r²SCAN gives TmRh3C (thulium rhodium carbide) [#221] a reflectance (λ = 450 nm) of 52 %, a reflectance (λ = 550 nm) of 55 %, a reflectance (λ = 633 nm) of 49 % and a reflectance (λ = 650 nm) of 49 %. r²SCAN predicts that cubic LaRh$_{4}$Sn [F$\bar{4}$3m] has a reflectance (λ = 450 nm) of 58 %, a reflectance (λ = 550 nm) of 66 %, a reflectance (λ = 633 nm) of 73 % and a reflectance (λ = 650 nm) of 72 %. r²SCAN gives Sc3PtGe3 [C2/m] a reflectance (λ = 450 nm) of 46 %, a reflectance (λ = 550 nm) of 44 %, a reflectance (λ = 633 nm) of 46 % and a reflectance (λ = 650 nm) of 47 %. r²SCAN+rVV10 predicts that orthorhombic In$_{2}$Bi [Immm] has a reflectance (λ = 450 nm) of 76 %, a reflectance (λ = 550 nm) of 78 %, a reflectance (λ = 633 nm) of 81 % and a reflectance (λ = 650 nm) of 82 %.